{"compound": "Ta2W3Si10", "space_group": "C2/m", "system": "(001) surface, 10.2 Å film", "method": "WC", "remark": "doubtful: it includes the strain energy of another functional's geometry", "γ_surf [J m-2]": 2.30}
{"compound": "Nb2TaTi3Ge4", "space_group": "Amm2, orthorhombic", "method": "DFT-r2SCAN", "crystallographic density Dx [g cm⁻³]": 8.175, "mean nearest-neighbour (NN) spacing [Å]": 2.578, "cell length a [Å]": 3.511, "length of lattice vector b [Å]": 9.595, "unit-cell parameter c [Å]": 9.657, "average distance between Ta and its 4 nearest neighbours [Å]": 2.687}
{"compound": "VS2N3Br2", "space_group": "P-1", "method": "PBEsol+DMFT", "largest lasting magnetic moment of any d shell in the paramagnetic regime [Bohr magnetons]": 0.000, "maximum instantaneous local moment of a d shell [Bohr magnetons]": 1.609}
{"compound": "SrAg2In5", "space_group": "Immm", "system": "(100) surface, 11.0 Å film", "method": "DFT-PBEsol", "mean density of states in a window of roughly ±0.2 eV centred on EF [states/eV per atom]": 0.492}
{"compound": "La4As2SbBi", "space_group": "P2/m, monoclinic", "system": "neutral point defect V_La (next to 3 As, 1 Bi and 2 Sb), 32 atoms per supercell, pure elements as reference", "method": "DFT-PBEsol", "formation energy [eV]": 5.04}
{"compound": "In2ScN3", "space_group": "Immm, orthorhombic", "system": "(010) facet, 9.3 Å thick", "method": "DFT-HSE06", "γ_surf [J m-2]": 0.94}
{"compound": "strontium orthostannate", "space_group": "P4_2/ncm, tetragonal", "system": "point defect Y_Sr, 1 out of 8", "method": "GAM", "remark": "doubtful: it includes the strain energy of another functional's geometry", "ΔE_sub [eV]": -0.05}
{"compound": "Nb3GaC", "space_group": "Cmcm", "method": "DFT (LDA)", "mean density of states in a window of roughly ±0.4 eV centred on EF [states/eV per atom]": 0.455}
{"compound": "NbTa4Te4", "space_group": "I4/m, tetragonal", "method": "DFT-PBEsol", "remark": "doubtful: the cell and its end members may not have kept one structure", "energy relative to the composition-weighted average of Nb5Te4 and Ta5Te4 in their I4/m forms [meV per atom]": 25.20}
{"compound": "Cu4Y", "space_group": "I4/mmm, tetragonal", "system": "(001) facet, 8.9 Å thick", "method": "DFT-HSE06", "E_vac − EF [eV]": 3.28}
{"compound": "SnPbLi2S2Se2", "space_group": "C2, monoclinic", "system": "point defect As_S, 1 out of 8", "method": "DFT-HSE06", "calculated largest energy gap near the Fermi level [eV]": 1.035, "calculated E_LUMO − E_HOMO [eV]": 0.881, "total spin magnetic moment of the cell [Bohr magnetons]": 1, "highest spin moment of any atom [Bohr magnetons]": 0.410}
{"compound": "AuCuO2", "space_group": "P6_3/mmc, hexagonal", "system": "(10-10) facet, 12.9 Å thick", "method": "DFT-PBEsol", "remark": "doubtful", "γ_surf [J m-2]": 0.41}